Simulation summary

r2SCAN predicts that intermetallic Sc6Rh2Al in Immm has a bulk modulus B of 83 GPa.
r2SCAN gives CuK2P2O7 in P-42_1m a bulk modulus B of 53 GPa.
r2SCAN gives Zr3Pd2Si4 in C2/m a bulk modulus B of 159 GPa.
r2SCAN+rVV10 gives HgGeTe in P3m1 a bulk modulus B of 24 GPa.
r2SCAN gives Al2InPt2PdZr3 in Amm2 a bulk modulus B of 154 GPa.
r2SCAN gives intermetallic Ni3InGa2 in P6/mmm a bulk modulus B of 137 GPa.
r2SCAN+U gives the iridium vanadium oxide IrV3O9 in C2/c a bulk modulus B of 47 GPa.
r2SCAN predicts that intermetallic MnPtCu2 in I4/mmm has a bulk modulus B of 167 GPa.
r2SCAN gives intermetallic NbNiRuPt in Pmmm a bulk modulus B of 261 GPa.
r2SCAN predicts that Rh5PtIn6 in Cmmm has a bulk modulus B of 170 GPa.
r2SCAN gives intermetallic Zr5FeRu4 in P4/mmm a bulk modulus B of 179 GPa.
r2SCAN+U gives the calcium nickel oxide Ca2NiO4 in I4/mmm a bulk modulus B of 135 GPa.